GaAg4Au [#38], V_Au[0] defect, relative to the pure elements, supercell of 36 atoms | DFT-PBEsol | formation energy E_f 1.06 eV
Zr5CuSb3 [P63/mcm], neutral Sb-on-Cu antisite, 36-atom cell, from the pure elements | r2SCAN+D3(BJ)+SOC (remark: doubtful: it includes the strain energy of another functional's geometry) | formation energy E_f -0.84 eV
Ga2InP2Sb [#8], P_In[0] defect, relative to the pure elements, supercell of 36 atoms | r2SCAN+D3(BJ)-ATM (remark: doubtful) | formation energy E_f 2.60 eV
ZnSnCdO3 [#11], Zn_Cd[0] defect, relative to the pure elements, supercell of 24 atoms | mBEEF (remark: doubtful: it includes the strain energy of another functional's geometry) | formation energy E_f -0.01 eV
IrTa8 [#139], V_Ta[0] defect (8-fold site), supercell of 27 atoms, under tantalum-rich conditions | optPBE-vdW (remark: doubtful: it includes the strain energy of another functional's geometry) | formation energy E_f 2.67 eV
Ga4P3As [Pm], neutral As interstitial, 32-atom cell, from the pure elements | DFT-HSE06 (remark: doubtful: it includes the strain energy of another functional's geometry) | formation energy E_f 4.32 eV
ScBaP2O8 [#164], V_P[0] defect, relative to the pure elements, supercell of 36 atoms | DFT-r2SCAN | formation energy E_f 14.83 eV
Al3CuAg [#107], V_Cu[0] defect, relative to the pure elements, supercell of 45 atoms | DFT-PBEsol | formation energy E_f 0.74 eV
Ti2Ba2O5 [#123], Ti_i[0] defect, relative to the pure elements, supercell of 36 atoms | DFT-r2SCAN | formation energy E_f 4.51 eV
NbTiZr4N6 [#156], V_Ti[0] defect, relative to the pure elements, supercell of 48 atoms | MACE-MPA-0 (machine-learned potential) | formation energy E_f 2.98 eV
Cd4SSe2Te [#28], S_Se[0] defect (site 1 of 2), relative to the pure elements, supercell of 32 atoms | r2SCAN+SOC (remark: doubtful: it includes the strain energy of another functional's geometry) | formation energy E_f -0.08 eV
Al3InAu2 [#115], Au_i[0] defect, relative to the pure elements, supercell of 24 atoms | rev-vdW-DF2 (remark: doubtful: it includes the strain energy of another functional's geometry) | formation energy E_f 0.92 eV
Al5CoHf [#123], V_Co[0] defect, relative to the pure elements, supercell of 28 atoms | SCAN (remark: doubtful: it includes the strain energy of another functional's geometry) | formation energy E_f 2.24 eV
InSc4N5 [#166], V_Sc[0] defect (site 1 of 2), relative to the pure elements, supercell of 30 atoms | DFT-r2SCAN | formation energy E_f 10.25 eV
Na3B20 [#65], V_B[0] defect (site 4 of 6), supercell of 46 atoms, under boron-rich conditions | DFT-PBEsol | formation energy E_f 3.44 eV
GaCd2AgSe4 [#8], V_Ag[0] defect, relative to the pure elements, supercell of 32 atoms | DFT-r2SCAN | formation energy E_f 0.85 eV
ThS2 (thorium disulfide) [#225], V_S[0] defect, supercell of 48 atoms, under sulfur-rich conditions | MACE-MPA-0+D3(BJ) (machine-learned potential) | formation energy E_f 3.08 eV
Ni4YAs2 [#136], V_As[0] defect, relative to the pure elements, supercell of 28 atoms | DFT-r2SCAN | formation energy E_f 2.98 eV
ZnRh3La2 [#166], H_i[0] defect, relative to the pure elements, supercell of 24 atoms | DFT-HSE06 (remark: doubtful: it includes the strain energy of another functional's geometry) | formation energy E_f -0.29 eV
AlCuAg2 [#10], C_i[0] defect, relative to the pure elements, supercell of 32 atoms | DFT-HSE06 (remark: doubtful: it includes the strain energy of another functional's geometry) | formation energy E_f 2.78 eV
VHfBr6 [#162], Li_i[0] defect, relative to the pure elements, supercell of 24 atoms | DFT-r2SCAN (remark: doubtful: it includes the strain energy of another functional's geometry) | formation energy E_f -1.31 eV
Ta2WCN2 [P3m1], neutral N vacancy (next to 3 Ta and 3 W), 24-atom cell, from the pure elements | DFT-HSE06 (remark: doubtful: it includes the strain energy of another functional's geometry) | formation energy E_f 4.67 eV
SnPd5Se [#123], V_Pd[0] defect (11-fold site), relative to the pure elements, supercell of 28 atoms | DFT-HSE06 (remark: doubtful: it includes the strain energy of another functional's geometry) | formation energy E_f 0.71 eV
MnV3O8 [#5], Vac_O[0] defect (site 1 of 4), relative to the pure elements, supercell of 24 atoms | DFT-HSE06 (remark: not the ground state; doubtful: it includes the strain energy of another functional's geometry) | formation energy E_f 4.53 eV
Ga3BAs4 [#1], As_Ga[0] defect (site 2 of 3), relative to the pure elements, supercell of 32 atoms | DFT-HSE06 (remark: doubtful: it includes the strain energy of another functional's geometry) | formation energy E_f 2.69 eV
W3NbS6Se2 [#156], V_W[0] defect (site 3 of 3), relative to the pure elements, supercell of 48 atoms | rVV10 | formation energy E_f 4.53 eV
AuLaOS [#67], Ar_i[0] defect, relative to the pure elements, supercell of 32 atoms | DFT-PBEsol | formation energy E_f 4.26 eV
LiSbS2 [#148], Cu_i[0] defect, relative to the pure elements, supercell of 48 atoms | optB86b-vdW (remark: doubtful: it includes the strain energy of another functional's geometry) | formation energy E_f 0.23 eV
CuGeO3 (copper germanate), V_O[0] defect (site 2 of 3) in a sheet, relative to the pure elements, supercell of 30 atoms | DFT-HSE06 (remark: not the ground state; doubtful: it includes the strain energy of another functional's geometry) | formation energy E_f 3.65 eV
Ge2Sb4S3Te5 [Cm], neutral Te vacancy (site 4 of 5), 42-atom cell, from the pure elements | SCAN+rVV10 (remark: doubtful: it includes the strain energy of another functional's geometry) | formation energy E_f 1.43 eV
CrMoV2 [#123], neutral vanadium-on-Mo antisite defect, relative to the pure elements, supercell of 32 atoms | DFT-r2SCAN | formation energy E_f 0.13 eV
layered perovskite potassium tetrafluorozincate, O_i[0] defect, relative to the pure elements, supercell of 35 atoms | SevenNet-l3i5 (machine-learned potential) | formation energy E_f 2.52 eV